Crystal  Space group  Case  Theory  Remark  Result
Ag2 Cd1 Si1 Te4  #82  temperature: 300, mass of: Cd, mass: 200.6  Boltzmann equation in r2SCAN, with Cd's mass set to 200.6  -  κ<sub>l</sub>,avg (300 K, BTE, r2SCAN, mass of one element modified) 0.97 W/(m K); phonon thermal conductivity κ<sub>ph</sub> in the highest-κ direction at 300 K, from the Boltzmann equation with r2SCAN and a modified mass for one element 1.01 W/(m K); r2SCAN BTE phonon thermal conductivity κ<sub>ph</sub> in the direction of poorest heat conduction at 300 K, with one element assigned a different mass 0.95 W/(m K); κ<sub>lat</sub> anisotropy ratio (max/min) at 300 K from the r2SCAN phonon BTE with mass substitution on a single element 1.07; κ<sub>lat</sub> (avg., isotopically pure, 300 K, r2SCAN-BTE, mass of one element modified) 0.98 W/(m K); average phonon linewidth-to-frequency ratio at 300 K from the r2SCAN Boltzmann transport equation with the mass of one element modified 4.80 %
MgCdSb2  P21/c  temperature: 300, mass of: Mg, mass: 65.4  Boltzmann equation in r2SCAN+rVV10, with Mg's mass set to 65.4  -  κ<sub>l</sub>,avg (300 K, BTE, r2SCAN, mass of one element modified) 1.51 W/(m K); phonon thermal conductivity κ<sub>ph</sub> in the highest-κ direction at 300 K, from the Boltzmann equation with r2SCAN and a modified mass for one element 1.62 W/(m K); r2SCAN BTE phonon thermal conductivity κ<sub>ph</sub> in the direction of poorest heat conduction at 300 K, with one element assigned a different mass 1.41 W/(m K); κ<sub>lat</sub> anisotropy ratio (max/min) at 300 K from the r2SCAN phonon BTE with mass substitution on a single element 1.15; κ<sub>lat</sub> (avg., isotopically pure, 300 K, r2SCAN-BTE, mass of one element modified) 1.51 W/(m K); average phonon linewidth-to-frequency ratio at 300 K from the r2SCAN Boltzmann transport equation with the mass of one element modified 3.65 %
Hg1 Te2 Zn1  #122  temperature: 300, mass of: Hg, mass: 112.4  Boltzmann equation in r2SCAN, with Hg's mass set to 112.4  -  κ<sub>l</sub>,avg (300 K, BTE, r2SCAN, mass of one element modified) 1.64 W/(m K); phonon thermal conductivity κ<sub>ph</sub> in the highest-κ direction at 300 K, from the Boltzmann equation with r2SCAN and a modified mass for one element 1.72 W/(m K); r2SCAN BTE phonon thermal conductivity κ<sub>ph</sub> in the direction of poorest heat conduction at 300 K, with one element assigned a different mass 1.61 W/(m K); κ<sub>lat</sub> anisotropy ratio (max/min) at 300 K from the r2SCAN phonon BTE with mass substitution on a single element 1.07; κ<sub>lat</sub> (avg., isotopically pure, 300 K, r2SCAN-BTE, mass of one element modified) 1.65 W/(m K); average phonon linewidth-to-frequency ratio at 300 K from the r2SCAN Boltzmann transport equation with the mass of one element modified 3.45 %
Be<sub>2</sub>SiO<sub>4</sub> (beryllium silicate)  #122  temperature: 300, mass of: Be, mass: 24.3  Boltzmann equation in r2SCAN, with Be's mass set to 24.3  -  κ<sub>l</sub>,avg (300 K, BTE, r2SCAN, mass of one element modified) 53.96 W/(m K); phonon thermal conductivity κ<sub>ph</sub> in the highest-κ direction at 300 K, from the Boltzmann equation with r2SCAN and a modified mass for one element 54.86 W/(m K); r2SCAN BTE phonon thermal conductivity κ<sub>ph</sub> in the direction of poorest heat conduction at 300 K, with one element assigned a different mass 52.17 W/(m K); κ<sub>lat</sub> anisotropy ratio (max/min) at 300 K from the r2SCAN phonon BTE with mass substitution on a single element 1.05; κ<sub>lat</sub> (avg., isotopically pure, 300 K, r2SCAN-BTE, mass of one element modified) 54.18 W/(m K); average phonon linewidth-to-frequency ratio at 300 K from the r2SCAN Boltzmann transport equation with the mass of one element modified 0.47 %
ZnBe2Se3  Cc  temperature: 300, grain: 20, mass of: Zn, mass: 9.0  Boltzmann equation in r2SCAN+rVV10, with Zn's mass set to 9  -  κ<sub>l</sub>,avg (300 K, BTE, r2SCAN, mass of one element modified) 48.59 W/(m K); phonon thermal conductivity κ<sub>ph</sub> in the highest-κ direction at 300 K, from the Boltzmann equation with r2SCAN and a modified mass for one element 50.46 W/(m K); r2SCAN BTE phonon thermal conductivity κ<sub>ph</sub> in the direction of poorest heat conduction at 300 K, with one element assigned a different mass 45.49 W/(m K); κ<sub>lat</sub> anisotropy ratio (max/min) at 300 K from the r2SCAN phonon BTE with mass substitution on a single element 1.11; κ<sub>lat</sub> (avg., isotopically pure, 300 K, r2SCAN-BTE, mass of one element modified) 72.70 W/(m K); average phonon linewidth-to-frequency ratio at 300 K from the r2SCAN Boltzmann transport equation with the mass of one element modified 0.33 %
Au1 Li2 Ta1 Te4  #111  temperature: 300, mass of: Au, mass: 63.5  Boltzmann equation in r2SCAN, with Au's mass set to 63.5  -  κ<sub>l</sub>,avg (300 K, BTE, r2SCAN, mass of one element modified) 2.33 W/(m K); phonon thermal conductivity κ<sub>ph</sub> in the highest-κ direction at 300 K, from the Boltzmann equation with r2SCAN and a modified mass for one element 3.83 W/(m K); r2SCAN BTE phonon thermal conductivity κ<sub>ph</sub> in the direction of poorest heat conduction at 300 K, with one element assigned a different mass 1.58 W/(m K); κ<sub>lat</sub> anisotropy ratio (max/min) at 300 K from the r2SCAN phonon BTE with mass substitution on a single element 2.42; κ<sub>lat</sub> (avg., isotopically pure, 300 K, r2SCAN-BTE, mass of one element modified) 2.35 W/(m K); average phonon linewidth-to-frequency ratio at 300 K from the r2SCAN Boltzmann transport equation with the mass of one element modified 3.19 %
Ga3 H2 N3 Na2  #160  temperature: 300, mass of: Na, mass: 7.0  Boltzmann equation in r2SCAN, with Na's mass set to 7  -  κ<sub>l</sub>,avg (300 K, BTE, r2SCAN, mass of one element modified) 31.80 W/(m K); phonon thermal conductivity κ<sub>ph</sub> in the highest-κ direction at 300 K, from the Boltzmann equation with r2SCAN and a modified mass for one element 46.00 W/(m K); r2SCAN BTE phonon thermal conductivity κ<sub>ph</sub> in the direction of poorest heat conduction at 300 K, with one element assigned a different mass 3.39 W/(m K); κ<sub>lat</sub> anisotropy ratio (max/min) at 300 K from the r2SCAN phonon BTE with mass substitution on a single element 13.57; κ<sub>lat</sub> (avg., isotopically pure, 300 K, r2SCAN-BTE, mass of one element modified) 33.36 W/(m K); average phonon linewidth-to-frequency ratio at 300 K from the r2SCAN Boltzmann transport equation with the mass of one element modified 0.85 %
Al2 Au2 Ba3 O5  #199  temperature: 300, mass of: Au, mass: 35.5  Boltzmann equation in r2SCAN, with Au's mass set to 35.5  -  κ<sub>l</sub>,avg (300 K, BTE, r2SCAN, mass of one element modified) 1.66 W/(m K); phonon thermal conductivity κ<sub>ph</sub> in the highest-κ direction at 300 K, from the Boltzmann equation with r2SCAN and a modified mass for one element 1.66 W/(m K); r2SCAN BTE phonon thermal conductivity κ<sub>ph</sub> in the direction of poorest heat conduction at 300 K, with one element assigned a different mass 1.66 W/(m K); κ<sub>lat</sub> anisotropy ratio (max/min) at 300 K from the r2SCAN phonon BTE with mass substitution on a single element 1.00; κ<sub>lat</sub> (avg., isotopically pure, 300 K, r2SCAN-BTE, mass of one element modified) 1.68 W/(m K); average phonon linewidth-to-frequency ratio at 300 K from the r2SCAN Boltzmann transport equation with the mass of one element modified 1.80 %
Bi1 Cu1 S2  #62  temperature: 300, mass of: S, mass: 127.6  Boltzmann equation in r2SCAN+rVV10, with S's mass set to 127.6  -  κ<sub>l</sub>,avg (300 K, BTE, r2SCAN, mass of one element modified) 2.00 W/(m K); phonon thermal conductivity κ<sub>ph</sub> in the highest-κ direction at 300 K, from the Boltzmann equation with r2SCAN and a modified mass for one element 2.68 W/(m K); r2SCAN BTE phonon thermal conductivity κ<sub>ph</sub> in the direction of poorest heat conduction at 300 K, with one element assigned a different mass 1.26 W/(m K); κ<sub>lat</sub> anisotropy ratio (max/min) at 300 K from the r2SCAN phonon BTE with mass substitution on a single element 2.13; κ<sub>lat</sub> (avg., isotopically pure, 300 K, r2SCAN-BTE, mass of one element modified) 2.01 W/(m K); average phonon linewidth-to-frequency ratio at 300 K from the r2SCAN Boltzmann transport equation with the mass of one element modified 3.02 %
Mg1 O2 Zn1  #156  temperature: 300, mass of: Mg, mass: 65.4  Boltzmann equation in r2SCAN, with Mg's mass set to 65.4  -  κ<sub>l</sub>,avg (300 K, BTE, r2SCAN, mass of one element modified) 48.56 W/(m K); phonon thermal conductivity κ<sub>ph</sub> in the highest-κ direction at 300 K, from the Boltzmann equation with r2SCAN and a modified mass for one element 49.88 W/(m K); r2SCAN BTE phonon thermal conductivity κ<sub>ph</sub> in the direction of poorest heat conduction at 300 K, with one element assigned a different mass 45.92 W/(m K); κ<sub>lat</sub> anisotropy ratio (max/min) at 300 K from the r2SCAN phonon BTE with mass substitution on a single element 1.09; κ<sub>lat</sub> (avg., isotopically pure, 300 K, r2SCAN-BTE, mass of one element modified) 54.99 W/(m K); average phonon linewidth-to-frequency ratio at 300 K from the r2SCAN Boltzmann transport equation with the mass of one element modified 0.74 %
CaHgSi  F-43m  temperature: 300, mass of: Hg, mass: 112.4  Boltzmann equation in r2SCAN+rVV10, with Hg's mass set to 112.4  without scattering by electrons  κ<sub>l</sub>,avg (300 K, BTE, r2SCAN, mass of one element modified) 1.50 W/(m K); phonon thermal conductivity κ<sub>ph</sub> in the highest-κ direction at 300 K, from the Boltzmann equation with r2SCAN and a modified mass for one element 1.50 W/(m K); r2SCAN BTE phonon thermal conductivity κ<sub>ph</sub> in the direction of poorest heat conduction at 300 K, with one element assigned a different mass 1.50 W/(m K); κ<sub>lat</sub> anisotropy ratio (max/min) at 300 K from the r2SCAN phonon BTE with mass substitution on a single element 1.00; κ<sub>lat</sub> (avg., isotopically pure, 300 K, r2SCAN-BTE, mass of one element modified) 1.51 W/(m K); BTE-calculated LTC along the a axis at 300 K using r2SCAN with one element assigned a different mass 1.50 W/(m K)
Ca1 Mo2 O4  #2  temperature: 300, mass of: Ca, mass: 112.0  Boltzmann equation in r2SCAN, with Ca's mass set to 112  -  κ<sub>l</sub>,avg (300 K, BTE, r2SCAN, mass of one element modified) 14.64 W/(m K); phonon thermal conductivity κ<sub>ph</sub> in the highest-κ direction at 300 K, from the Boltzmann equation with r2SCAN and a modified mass for one element 16.39 W/(m K); r2SCAN BTE phonon thermal conductivity κ<sub>ph</sub> in the direction of poorest heat conduction at 300 K, with one element assigned a different mass 11.44 W/(m K); κ<sub>lat</sub> anisotropy ratio (max/min) at 300 K from the r2SCAN phonon BTE with mass substitution on a single element 1.43; κ<sub>lat</sub> (avg., isotopically pure, 300 K, r2SCAN-BTE, mass of one element modified) 15.52 W/(m K); average phonon linewidth-to-frequency ratio at 300 K from the r2SCAN Boltzmann transport equation with the mass of one element modified 0.62 %
Ra3AlN3  P63/m  temperature: 300, mass of: Al, mass: 69.7  Boltzmann equation in r2SCAN, with Al's mass set to 69.7  without scattering by electrons  κ<sub>l</sub>,avg (300 K, BTE, r2SCAN, mass of one element modified) 2.14 W/(m K); phonon thermal conductivity κ<sub>ph</sub> in the highest-κ direction at 300 K, from the Boltzmann equation with r2SCAN and a modified mass for one element 3.37 W/(m K); r2SCAN BTE phonon thermal conductivity κ<sub>ph</sub> in the direction of poorest heat conduction at 300 K, with one element assigned a different mass 1.52 W/(m K); κ<sub>lat</sub> anisotropy ratio (max/min) at 300 K from the r2SCAN phonon BTE with mass substitution on a single element 2.22; κ<sub>lat</sub> (avg., isotopically pure, 300 K, r2SCAN-BTE, mass of one element modified) 2.14 W/(m K); BTE-calculated LTC along the a axis at 300 K using r2SCAN with one element assigned a different mass 1.52 W/(m K)
chalcopyrite ZnSiSb<sub>2</sub>  -  temperature: 300, mass of: Zn, mass: 200.0  Boltzmann equation in r2SCAN, with Zn's mass set to 200  -  κ<sub>l</sub>,avg (300 K, BTE, r2SCAN, mass of one element modified) 7.78 W/(m K); phonon thermal conductivity κ<sub>ph</sub> in the highest-κ direction at 300 K, from the Boltzmann equation with r2SCAN and a modified mass for one element 7.82 W/(m K); r2SCAN BTE phonon thermal conductivity κ<sub>ph</sub> in the direction of poorest heat conduction at 300 K, with one element assigned a different mass 7.76 W/(m K); κ<sub>lat</sub> anisotropy ratio (max/min) at 300 K from the r2SCAN phonon BTE with mass substitution on a single element 1.01; κ<sub>lat</sub> (avg., isotopically pure, 300 K, r2SCAN-BTE, mass of one element modified) 8.18 W/(m K); average phonon linewidth-to-frequency ratio at 300 K from the r2SCAN Boltzmann transport equation with the mass of one element modified 0.69 %
Al2 Ge1 N4 Zn1  #121  temperature: 300, mass of: Ge, mass: 28.1  Boltzmann equation in r2SCAN, with Ge's mass set to 28.1  -  κ<sub>l</sub>,avg (300 K, BTE, r2SCAN, mass of one element modified) 70.63 W/(m K); phonon thermal conductivity κ<sub>ph</sub> in the highest-κ direction at 300 K, from the Boltzmann equation with r2SCAN and a modified mass for one element 72.67 W/(m K); r2SCAN BTE phonon thermal conductivity κ<sub>ph</sub> in the direction of poorest heat conduction at 300 K, with one element assigned a different mass 69.61 W/(m K); κ<sub>lat</sub> anisotropy ratio (max/min) at 300 K from the r2SCAN phonon BTE with mass substitution on a single element 1.04; κ<sub>lat</sub> (avg., isotopically pure, 300 K, r2SCAN-BTE, mass of one element modified) 75.00 W/(m K); average phonon linewidth-to-frequency ratio at 300 K from the r2SCAN Boltzmann transport equation with the mass of one element modified 0.40 %
Co1 S4 Zn3  #121  temperature: 300, mass of: S, mass: 40.0  Boltzmann equation in r2SCAN, with S's mass set to 40  without scattering by spins  κ<sub>l</sub>,avg (300 K, BTE, r2SCAN, mass of one element modified) 35.84 W/(m K); phonon thermal conductivity κ<sub>ph</sub> in the highest-κ direction at 300 K, from the Boltzmann equation with r2SCAN and a modified mass for one element 36.13 W/(m K); r2SCAN BTE phonon thermal conductivity κ<sub>ph</sub> in the direction of poorest heat conduction at 300 K, with one element assigned a different mass 35.26 W/(m K); κ<sub>lat</sub> anisotropy ratio (max/min) at 300 K from the r2SCAN phonon BTE with mass substitution on a single element 1.02; κ<sub>lat</sub> (avg., isotopically pure, 300 K, r2SCAN-BTE, mass of one element modified) 38.04 W/(m K); BTE-calculated LTC along the a axis at 300 K using r2SCAN with one element assigned a different mass 36.13 W/(m K)
Ag2 Cs2 Cu2 Ta1 Te8 V1  #4  temperature: 300, mass of: Cs, mass: 10.0  Boltzmann equation in r2SCAN+rVV10, with Cs's mass set to 10  -  κ<sub>l</sub>,avg (300 K, BTE, r2SCAN, mass of one element modified) 0.68 W/(m K); phonon thermal conductivity κ<sub>ph</sub> in the highest-κ direction at 300 K, from the Boltzmann equation with r2SCAN and a modified mass for one element 0.97 W/(m K); r2SCAN BTE phonon thermal conductivity κ<sub>ph</sub> in the direction of poorest heat conduction at 300 K, with one element assigned a different mass 0.31 W/(m K); κ<sub>lat</sub> anisotropy ratio (max/min) at 300 K from the r2SCAN phonon BTE with mass substitution on a single element 3.16; κ<sub>lat</sub> (avg., isotopically pure, 300 K, r2SCAN-BTE, mass of one element modified) 0.68 W/(m K); average phonon linewidth-to-frequency ratio at 300 K from the r2SCAN Boltzmann transport equation with the mass of one element modified 2.96 %
Hf1 O4 Sn1  #65  temperature: 300, mass of: Sn, mass: 178.5  Boltzmann equation in r2SCAN, with Sn's mass set to 178.5  -  κ<sub>l</sub>,avg (300 K, BTE, r2SCAN, mass of one element modified) 33.96 W/(m K); phonon thermal conductivity κ<sub>ph</sub> in the highest-κ direction at 300 K, from the Boltzmann equation with r2SCAN and a modified mass for one element 46.61 W/(m K); r2SCAN BTE phonon thermal conductivity κ<sub>ph</sub> in the direction of poorest heat conduction at 300 K, with one element assigned a different mass 27.55 W/(m K); κ<sub>lat</sub> anisotropy ratio (max/min) at 300 K from the r2SCAN phonon BTE with mass substitution on a single element 1.69; κ<sub>lat</sub> (avg., isotopically pure, 300 K, r2SCAN-BTE, mass of one element modified) 35.03 W/(m K); average phonon linewidth-to-frequency ratio at 300 K from the r2SCAN Boltzmann transport equation with the mass of one element modified 1.04 %